DFT results

crystal; space group; system; method; remark; ¹⁷O principal hyperfine coupling constant (smallest in magnitude) [MHz]; ¹⁷O A-tensor eigenvalue of intermediate magnitude [MHz]; ¹⁷O A-tensor eigenvalue of largest magnitude [MHz]; core-polarization contribution to the ¹⁷O isotropic hyperfine coupling constant [MHz]
MgO; Fm-3m; B on Mg's site next to Sc on Mg's site, charge +1, spin 1/2, about Cs symmetry, nucleus: O with 1 B at 1.54 Å and 5 Mg at 2.10 to 2.38 Å, 1.54 Å from the atom with the most spin; hybrid DFT (HSE06); -; -59.3; -59.7; -79.2; 3.26
anatase TiO2; I41/amd; vanadium (V, which isn't a vacancy) on Ti's site, charge -1, spin 1, about C2v symmetry, nucleus: O with 1 V at 1.93 Å and 2 Ti at 1.94 to 1.95 Å, 1.93 Å from the atom with the most spin; hybrid DFT (HSE06); -; -0.78; 3.54; 6.34; -1.35
monoclinic ZrO2; P21/c, #14; La_Zr–Va_O pair, charge -2, spin 1/2, on the O site with 3 Zr at a mean 2.09 Å, about C1 symmetry, nucleus: O with 3 Zr at 2.06 to 2.14 Å, 3.72 Å from the atom with the most spin; hybrid DFT (HSE06); -; -12.0; -12.4; -20.6; 1.91
alpha-quartz GeO2; P3121; Hf on Ge's site next to N on O's site, charge +1, spin 1, about C1 symmetry, nucleus: O with 2 Ge at 1.73 to 1.74 Å, 2.7 Å from the atom with the most spin; hybrid DFT (HSE06); -; -6.30; -7.72; -13.0; 1.51
c-In2O3; -; Co_In, charge -1, spin 3/2, on the In site with 6 O at a mean 2.19 Å, about C2 symmetry, nucleus: O with 1 Co at 2.09 Å and 3 In at 2.16 to 2.19 Å, 2.09 Å from the atom with the most spin, mean of 2 alike; hybrid DFT (HSE06); -; -10.1; -11.2; -16.8; 1.40
α-quartz SiO2; P3221; Mg on Si's site next to S on O's site, charge -1, spin 1/2, about C1 symmetry, nucleus: O with 1 Si at 1.57 Å and 1 Mg at 1.89 Å, 2.67 Å from the atom with the most spin; hybrid DFT (HSE06); -; -29.5; -29.7; -86.4; 15.3
α-Al2O3; -; Co_Al, charge +1, spin 1/2, about C3 symmetry, nucleus: O with 4 Al at 1.83 to 1.98 Å, 3.79 Å from the atom with the most spin, mean of 3 alike; hybrid DFT (HSE06); -; -0.23; -0.39; -1.58; 0.13
ordered Hf0.5Zr0.5O2; Pc, #7; Ga_Hf–N_O pair, polar orthorhombic phase, Hf and Zr in alternate (001) planes, charge +1, spin 1/2, on the O site with 2 Hf and 1 Zr at a mean 2.11 Å, about C1 symmetry, nucleus: O with 2 Zr at 2.03 to 2.16 Å and 1 Hf at 2.10 Å, 2.61 Å from the atom with the most spin; hybrid DFT (HSE06); -; -3.83; -4.13; -19.5; 4.10
HfO2; Pca21; La on Hf's site next to interstitial H, charge +1, spin 1/2, about C1 symmetry, nucleus: O with 1 O at 2.07 Å, 2 Hf at 2.09 to 2.11 Å and 1 La at 2.30 Å, with the most spin; hybrid DFT (HSE06); "a lower, rearranged state exists; the electron may be partly the host's own"; 25.8; 26.7; -233; 74.3
zircon-type ZrSiO4; -; H_i, charge 0, spin 1/2, about C1 symmetry, nucleus: O with 1 Si at 1.64 Å and 2 Zr at 2.19 to 2.31 Å, 4.02 Å from the atom with the most spin; hybrid DFT (HSE06); this charge is never the stable one; -2.73; -2.78; -3.54; 0.00
wurtzite ZnO; P63mc; Cu on Zn's site next to Si on Zn's site, charge +2, spin 1/2, about C1 symmetry, nucleus: O with 4 Zn at 1.96 to 1.98 Å, 4.88 Å from the atom with the most spin; hybrid DFT (HSE06); -; -0.68; -0.71; -2.56; 0.45
hexagonal La2O3; P-3m1; Ge on La's site next to Ge on La's site, charge -1, spin 1/2, about C1 symmetry, nucleus: O with 1 Ge at 1.78 Å and 2 La at 2.42 to 2.59 Å, 1.78 Å from the atom with the most spin; hybrid DFT (HSE06); this charge is never the stable one; -24.8; -25.1; -80.0; 14.7
beta-Ga2O3; C2/m; Cd on Ga's site, charge 0, spin 1/2, on the Ga site with 6 O at a mean 2.00 Å, about C1 symmetry, nucleus: O with 3 Ga at 1.86 to 2.07 Å and 1 Cd at 2.21 Å, 4.35 Å from the atom with the most spin; hybrid DFT (HSE06); -; -5.36; -5.42; -62.0; 16.2
tetragonal SrTiO3; I4/mcm; Cr on Ti's site, charge 0, spin 1, about C1 symmetry, nucleus: O with 1 Cr at 1.80 Å, 1 Ti at 2.14 Å and 4 Sr at 2.71 to 2.80 Å, 1.8 Å from the atom with the most spin; hybrid DFT (HSE06); some of the distortion may be the host's own; 6.58; -11.3; 13.4; -1.63
cubic diamond (C); -; Ge_C–O_C pair, charge +1, spin 1/2, about Cs symmetry, nucleus: O with 2 C at 1.47 Å and 1 Ge at 1.77 Å, part of the defect, 2.09 Å from the atom with the most spin; hybrid DFT (HSE06); -; -191; -191; -226; 5.86